Simulation summary

Formula  Symmetry  Case  Theory  Remark  Result
Ru(C₂H₅)F₄ adsorbed on the Ru(0001) surface  -  -  rev-vdW-DF2  this method missed its lab check  formation energy relative to Ru(s), CH₄(g), HF(g) and H₂(g) 0.83 eV
aluminium  #225  Alᵢ center, (Al-Al)_Al dumbbell interstitial, ~⟨100⟩ orientation  r2SCAN  not checked against measurements  formation energy 3.40 eV
PH adsorbed on Mo(110)  -  -  optB88-vdW//rev-vdW-DF2  the same calculation in rev-vdW-DF2 missed its lab check  formation energy relative to PH₃(g) and H₂(g) -2.30 eV
additional H adatom on Ir(211) already carrying 5.5 H atoms/nm²  -  A = 1.82 nm²  rev-vdW-DF2  this method missed its lab check on clean surfaces  E_form (ref. H₂(g)) -0.44 eV
NbI adsorbed on the Si-terminated NbSi₂(10-12) surface  -  -  optB88-vdW//rev-vdW-DF2  the same calculation in rev-vdW-DF2 missed its lab check  formation energy with Nb(s), HI(g) and H₂(g) as reference states -2.04 eV
substitutional fluorine impurity (F_O) in an amorphous oxide of In and Ga in the atomic ratio 1:1  -  fourfold O site in the pristine host with Ga at 2.02 Å and In at 2.09, 2.17 and 2.33 Å, EF = EC, ½F₂ and ½O₂ as references  DD-PBE0  a learned potential made the glass; not checked against measurements; one site in one model; the ion has left its site, so it's more like an interstitial near a neutral vacancy  formation energy at charge -1 -0.38 eV
SiH3SiH2 adsorbed on Rh(111) precovered with 4.0 Cl per nm²  -  1.01 nm² cell  r2SCAN+rVV10//rev-vdW-DF2  the same calculation in rev-vdW-DF2 missed its lab check on clean surfaces; a bond is so stretched that an adsorbate may be little more than its pieces; an adsorbed state may be short-lived; the slab's lower magnetic state isn't used  formation energy relative to SiH₄(g) and H₂(g) -4.01 eV
single O₂ molecule in an interstitial position in amorphous InGaZnO₄ cooled from the melt at 270 K/ps  -  void-adjacent site where it sits as triplet O₂ in charge state 0, neither O bonded to a metal, EF at the CBM, relative to O₂ gas  HSE06  a learned potential made the glass; not checked against measurements, and a related check on crystals missed; without dispersion; one site in one model  formation energy at charge 0 0.15 eV; formation energy at charge -1 -0.09 eV; formation energy at charge -2 -0.32 eV
H2O/2OH defect from one additional water molecule in amorphous In-Ga-Zn-O (cation composition 5:1:3)  -  at a site beside a void where it rests at charge 0 as two hydroxyls, with O bonded to In at 2.15 Å, In at 2.31 Å, and O bonded to Zn at 2.25 Å, In at 2.35 Å, In at 2.42 Å, Fermi level at the conduction band minimum, against water vapour  r2SCAN  a learned potential made the glass; not checked against measurements, and a related check on crystals missed; without dispersion; one site in one model; includes a lasting rearrangement of the glass  formation energy at charge 0 -1.38 eV
CH₂C(CH₂)N adsorbed on the Cu(111) surface  -  -  r2SCAN+rVV10//rev-vdW-DF2  the same calculation in rev-vdW-DF2 missed its lab check  formation energy E_f with respect to gaseous CH₄, NH₃ and H₂ 4.76 eV
Mo(HN(CH3)2)(N(CH3)2)N adsorbed on Mo/N-terminated β-Mo2N(001)  -  -  RPBE//rev-vdW-DF2  the same calculation in rev-vdW-DF2 missed its lab check  formation energy relative to Mo(s), CH₄(g), NH₃(g) and H₂(g) 4.73 eV
a-In-Zn-O (In:Zn = 2:1) containing an O_i defect  -  at a site where it rests at charge 0 as a peroxide ion, with O bonded to In at 2.21 Å, In at 2.27 Å, In at 2.27 Å, and O bonded to In at 2.09 Å, In at 2.36 Å, In at 2.64 Å, Fermi level at the conduction band minimum, against ½O2  DD-PBE0  a learned potential made the glass; not checked against measurements, and a related check on crystals missed; a single hole may be bound too weakly; one site in one model  formation energy at charge -1 0.33 eV
Co(iPr-amd) adsorbed on Co/Si-terminated CoSi2(110)  -  iPr-amd: N,N'-diisopropylacetamidinate  rev-vdW-DF2  this method missed its lab check  formation energy relative to Co(s), CH₄(g), NH₃(g) and H₂(g) 4.28 eV
self-trapped holes (peroxide, charge state +2) in amorphous Ga-Zn-O (Ga:Zn = 1:2)  -  location: within a few Å of O (VBM site), original bonds: Zn 1.86 Å, Zn 1.87 Å, Zn 1.87 Å, Fermi level: CBM, reference: defect-free film  HSE06  a learned potential made the glass; not checked against measurements, and a related check on crystals missed; one site in one model  formation energy at charge +2 4.90 eV
SiHF adsorbed on Si-terminated IrSi(011) (axes b < a < c)  -  -  RPBE//rev-vdW-DF2  the same calculation in rev-vdW-DF2 missed its lab check  formation energy E_f with respect to gaseous HF, SiH₄ and H₂ -2.02 eV
F at an interstitial site in amorphous In-Ga-Zn oxide (In:Ga:Zn = 1:3:6 at. ratio)  -  fluoride site at q = -1, bond lengths F–Ga 1.99 Å and F–Zn 2.00 Å, EF at the CBM, referenced to ½F₂  HISS  a learned potential made the glass; not checked against measurements; one site in one model  formation energy at charge -1 -3.82 eV